| formula | symmetry | case | method | remark | result |
|---|---|---|---|---|---|
| Ca$_{2}$SF$_{2}$ | P$\bar{3}$m1 | +4.5% shear strain between [0001] and [1-100] | r²SCAN+D4 | - | strain energy E$_{s}$ 5.610 meV atom⁻¹; shearing stress 2.314 GPa |
| KVOBr$_{3}$Cl | P1 | -0.75% biaxial strain in the (001) plane | r2SCAN | - | strain energy E$_{s}$ 0.137 meV atom⁻¹; average in-plane stress (tensile positive) -0.112 GPa |
| tungstenite (tungsten disulfide) | P6$_{3}$/mmc | +2.25% shear strain between [0001] and [1-100] | r²SCAN+D3(BJ) | - | strain energy E$_{s}$ 0.475 meV atom⁻¹; shearing stress 0.370 GPa |
| SnGe$_{5}$N$_{8}$ | F$\bar{4}$3m | +1.6% biaxial strain in the (001) plane, other dimensions held | LDA | - | strain energy E$_{s}$ 7.929 meV atom⁻¹; average in-plane stress (tensile positive) 7.547 GPa |
| tetragonal yttrium niobate | I4$_{1}$/a | +1.5% uniaxial strain along [001], other dimensions held | PBEsol | - | strain energy E$_{s}$ 1.753 meV atom⁻¹; axial stress under uniaxial loading (tensile positive) 3.027 GPa |
| triiron silicide (Fe$_{3}$Si) | Fm$\bar{3}$m | -2.4% uniaxial strain along [001], other dimensions held | r2SCAN | doubtful | strain energy E$_{s}$ 4.442 meV atom⁻¹ |
| Zn$_{3}$WN$_{4}$ | I$\bar{4}$2m | -1% biaxial strain in the (100) plane | LDA | - | strain energy E$_{s}$ 1.453 meV atom⁻¹; average in-plane stress (tensile positive) -1.995 GPa |
| cubic hafnium(IV) nitride | - | +3% uniaxial strain along [110], other dimensions held | PET-OMAD-S (machine-learned potential) | - | strain energy E$_{s}$ 10.70 meV atom⁻¹; axial stress under uniaxial loading (tensile positive) 9.835 GPa |
| Sn$_{3}$Si$_{7}$ | I$\bar{4}$m2 | -3% uniaxial strain along [110] | GFN1-xTB (tight binding) | - | strain energy E$_{s}$ 4.543 meV atom⁻¹; axial stress under uniaxial loading (tensile positive) -1.744 GPa |
| Hf$_{2}$ZrCN$_{2}$ | P3m1 | +3% uniaxial strain along [11-20] | SevenNet-l3i5 (machine-learned potential) | - | strain energy E$_{s}$ 10.81 meV atom⁻¹; axial stress under uniaxial loading (tensile positive) 9.411 GPa |
| Ni3In | P63/mmc | -2.4% uniaxial strain along [1-100], other dimensions held | HISS | doubtful | strain energy E$_{s}$ -6.476 meV atom⁻¹; axial stress under uniaxial loading (tensile positive) -2.905 GPa |
| MgBi$_{2}$Te$_{4}$ | R$\bar{3}$m | +2.4% shear strain between [0001] and [1-100] | LDA | - | strain energy E$_{s}$ 1.677 meV atom⁻¹; shearing stress 0.728 GPa |
| LiCd$_{2}$GaS$_{4}$ | I$\bar{4}$2m | +1.5% biaxial strain in the (001) plane | PBEsol | - | strain energy E$_{s}$ 1.365 meV atom⁻¹; average in-plane stress (tensile positive) 0.648 GPa |
| rutile SnO2 | P42/mnm | +2.4% uniaxial strain along [100] | r2SCAN | - | strain energy E$_{s}$ 2.786 meV atom⁻¹; axial stress under uniaxial loading (tensile positive) 3.129 GPa |
| Mg$_{3}$ZnO$_{4}$ | P$\bar{6}$m2 | +1.5% biaxial strain in the (0001) plane | LDA | - | strain energy E$_{s}$ 3.931 meV atom⁻¹; average in-plane stress (tensile positive) 3.771 GPa |
| chalcopyrite copper indium sulfide | - | +1% biaxial strain in the (001) plane | PBEsol | - | strain energy E$_{s}$ 0.908 meV atom⁻¹; average in-plane stress (tensile positive) 0.705 GPa |
| InSbS$_{3}$ | C2/m | -1% biaxial strain in the (100) plane | LDA | - | strain energy E$_{s}$ 1.579 meV atom⁻¹; average in-plane stress (tensile positive) -1.108 GPa |
| Ga$_{2}$MoWO$_{8}$F$_{2}$ | P$\bar{4}$m2 | +1.6% uniaxial strain along [100], other dimensions held | r2SCAN | - | strain energy E$_{s}$ 2.400 meV atom⁻¹; axial stress under uniaxial loading (tensile positive) 3.628 GPa |
| rock-salt scandium nitride | - | +4.5% uniaxial strain along [111] | r2SCAN | - | strain energy E$_{s}$ 30.00 meV atom⁻¹; axial stress under uniaxial loading (tensile positive) 18.86 GPa |
| Au2SbAsS4 | P1 | -3% biaxial strain in the (010) plane, other dimensions held | r2SCAN | - | strain energy E$_{s}$ 7.994 meV atom⁻¹; average in-plane stress (tensile positive) -1.712 GPa |
| PbCd2S3 | Imm2 | +1.5% uniaxial strain along [001] | r2SCAN | - | strain energy E$_{s}$ 0.282 meV atom⁻¹; axial stress under uniaxial loading (tensile positive) 0.221 GPa |
| ZrNbAs | I4/mmm | -0.8% biaxial strain in the (001) plane | PBEsol | doubtful | strain energy E$_{s}$ 2.364 meV atom⁻¹ |
| zinc-blende indium nitride | - | -1.5% biaxial strain in the (110) plane | SevenNet-l3i5 (machine-learned potential) | - | strain energy E$_{s}$ 4.873 meV atom⁻¹; average in-plane stress (tensile positive) -3.214 GPa |
| 4H-zinc sulfide | - | -2% uniaxial strain along [11-20] | PBEsol | - | strain energy E$_{s}$ 2.337 meV atom⁻¹; axial stress under uniaxial loading (tensile positive) -1.952 GPa |